First-principles data

* BiSbTe3 [R3m], isolated sheet, thickness 1 layer: PBE+D3(BJ) electron affinity χ 4.3 eV
* TiSi(100) surface [Cmmm], 5.4 Å thick layer: PBEsol average nearest-neighbor distance ⟨d_NN⟩ 2.632 Å, slab thickness between the outermost nuclei 3.667 Å, closest atom–atom distance 2.628 Å
* 2H-Au, Pt on a lattice site, on 1 of 36 sublattice sites: PBE substitution energy 0.1 eV
* ZnSn3O4 [I4mm], sheet, 2 layers: B3LYP (remark: doubtful) electron affinity χ 3.0 eV
* NbSiC2 [P63mc], (11-20) surface, 8.0 Å film: PBE E_vac − E_F 3.8 eV
* TaWS4 [P-6m2], V substituting for Ta, 1 in 4: HSE06 net magnetic moment of the simulation cell (spin only) 1.903 μ_B, largest local magnetic moment (spin contribution) 1.625 μ_B
* CaKCO3F(11-20) surface [P-6m2], 12.9 Å thick layer: LDA electron affinity χ 2.2 eV
* TiSnSi2O8 [P3m1]: PBE (remark: doubtful: it includes the strain energy of another functional's geometry) ΔE_mix vs. P3m1 TiSi3O8 and P3m1 TiSn3O8 -4.494 meV/atom